formula	space group	system	theory	remark	enthalpy of formation [eV/atom]	expt.
rhombohedral InZr2N	R-3m	-	PET-MAD-S 1.6 (machine-learned potential)	-	-1.23	-
La2WO6	Pmn21	-	DFT (PBEsol)	-	-3.08	La2WO6 (phase not stated): formation enthalpy -2807 kJ/mol
tetragonal Y3Ge2	P4/mbm	-	r2SCAN meta-GGA	-	-0.91	-
orthorhombic VTi2Si3	Amm2	-	BLYP	doubtful: it includes the strain energy of another functional's geometry	-0.21	-
hexagonal InMo4GeC2	P-6m2	-	r2SCAN meta-GGA	-	-0.08	-
hexagonal LuCsTe2	P63/mmc	-	r2SCAN meta-GGA	-	-1.58	-
monoclinic Mo4V2TiZrN8	C2/m	-	r²SCAN+SOC	doubtful: it includes the strain energy of another functional's geometry	-0.93	-
Ti2W	I4/mmm	-	SevenNet-l3i5 (machine-learned potential)	-	-0.18	-
orthorhombic Ti2Hf2N	Cmmm	-	r²SCAN-L	doubtful: it includes the strain energy of another functional's geometry	-0.80	-
Ga4BP5	R3m	-	rMS-RPBEl	doubtful: it includes the strain energy of another functional's geometry	-0.26	-
orthorhombic strontium zinc oxide	Pna21	-	DFT (PBEsol)	-	-2.08	-
Ba4SeTe3	Cmmm	-	r2SCAN meta-GGA	-	-2.17	-
tetragonal NiSrSi3	I4mm	-	r2SCAN meta-GGA	-	-0.45	-
orthorhombic Zr3SeS	Cmcm	-	r2SCAN meta-GGA	-	-1.32	-
Zr7TiSi4	Amm2	-	PET-OMat-S (machine-learned potential)	-	-0.75	-
GaAl4As2Sb3	Cm	-	r²SCAN+rVV10	doubtful: it includes the strain energy of another functional's geometry	-0.35	-
InNiSb	F-43m	-	optB86b-vdW	doubtful: it includes the strain energy of another functional's geometry	-0.15	-
monoclinic NbSe2I2	C2/m	nanosheet, layer count 1	DFT-LDA	doubtful: it includes the strain energy of another functional's geometry	-0.76	-
TaCo2B4	Immm	-	r²SCAN+rVV10	-	-0.50	-
tetragonal Pt4Pd2Mg2B	I4/mmm	-	r2SCAN meta-GGA	-	-0.69	-
SrCaNi4Sn2	P-6m2	-	DFT (PBEsol)	-	-0.35	-
tetragonal MoZr2Ge2	P4/mbm	-	DFT (PBEsol)	-	-0.75	-
In4Al3N7	I-4m2	-	DFT (PBEsol)	-	-0.56	-
MgZr2Pt	P4mm	-	mBEEF	doubtful: it includes the strain energy of another functional's geometry	-0.60	-
monoclinic Zn2CdMgSe4	Cm	-	r2SCAN meta-GGA	-	-0.97	-
SnHfGe2O7	C2	-	SCAN+rVV10	doubtful: it includes the strain energy of another functional's geometry	-2.30	-
orthorhombic Zn11Ba3	Immm	-	DFT (PBEsol)	-	-0.13	-
orthorhombic NbTiSr2B8	Immm	-	RPA@r²SCAN	-	-0.43	-
W2Mo3S2Se8	Cm	-	r²SCAN+D3(BJ)	-	-0.76	-
trigonal Hf3C2N	P-3m1	-	DFT (PBEsol)	-	-1.35	-
monoclinic AgGe2As3	Cc	-	r2SCAN meta-GGA	-	0.01	-
tetragonal AlTlCu2S4	I-4	-	HSE06 hybrid DFT	-	-0.62	-